- CuHg₂GaS₄ (space group I4̄2m): PET-OMat-S (machine-learned potential) C44 31.89 GPa, Poisson's ratio from the Hill-averaged bulk and shear moduli 0.324, vL (polycrystal) 3.854 km/s, transverse wave speed cT in a polycrystalline solid 1.965 km/s, Debye temperature from elastic constants 231.3 K
- K₂CdGeCl₆ (space group R3): PET-OMat-S (machine-learned potential) C44 4.98 GPa, Poisson's ratio from the Hill-averaged bulk and shear moduli 0.389, vL (polycrystal) 3.470 km/s, transverse wave speed cT in a polycrystalline solid 1.480 km/s, Debye temperature from elastic constants 162.9 K
- SrGaAlS₄ (space group P4/nbm): PET-OMat-S (machine-learned potential) C44 18.13 GPa, Poisson's ratio from the Hill-averaged bulk and shear moduli 0.251, vL (polycrystal) 4.452 km/s, transverse wave speed cT in a polycrystalline solid 2.568 km/s, Debye temperature from elastic constants 293.1 K
- Ca₂Zn₃SSe₄ (space group R3m): SevenNet-0 (machine-learned potential) C44 9.16 GPa, Poisson's ratio from the Hill-averaged bulk and shear moduli 0.358, vL (polycrystal) 4.091 km/s, transverse wave speed cT in a polycrystalline solid 1.926 km/s, Debye temperature from elastic constants 214.2 K